Computed values

[PBEsol ΔSCF on r²SCAN+rVV10 geometries] non-crystalline SiO₂ carrying 4.1 OH per nm² of surface, surface O atom (bonded to Si, and to Al of the adsorbate; 0.1 Å above the adsorbate-free surface's top heavy atom) beside the adsorbed product of the step O-H* + AlMe2(OiPr) → O-AlMe(OiPr)* + CH4, coverage 0.69 per nm² (remark: its lab check passed, but had no case like this; one small patch, and a learned potential made the glass; the surface is metastable, as it has a lower form; the product may have lower forms): core-level O 1s binding energy (from the vacuum level of the adsorbate-free surface, calibrated to one measured line) = 537.12 eV, core-level O 1s binding-energy shift (relative to the substrate's own line) = -1.04 eV
[r²SCAN ΔSCF on r²SCAN+rVV10 geometries] surface-fluorinated (1̄11)-oriented monoclinic HfO₂ (fluorine areal density 18.3 nm⁻²), O atom (bonded to C, and to Hf of the surface) of intact adsorbed EtCOOH, coverage 0.76 per nm² (remark: its lab check passed, but had no case like this; the surface is metastable, as it has a lower form; a bond of the surface opens): core-level O 1s binding energy (from the vacuum level of the adsorbate-free surface, calibrated to one measured line) = 539.21 eV, core-level O 1s binding-energy shift (relative to the substrate's own line) = 1.37 eV, initial-state part of the O 1s shift (relative to the substrate's own line) = 0.21 eV, final-state (screening) part of the O 1s shift (relative to the substrate's own line) = 1.16 eV
[HSE06 ΔSCF on r²SCAN+rVV10 geometries] bare Ge(100) slab with p(2×2) dimer buckling, O atom (in CH3O; bonded to C, and to Ge of the surface) of the adsorbed product of the step MeOH → OMe* + H* (MeOH dissociates at a bond to H), coverage 0.78 per nm² (remark: the product may have lower forms): core-level O 1s binding energy (from the vacuum level of the adsorbate-free surface, calibrated to one measured line) = 535.72 eV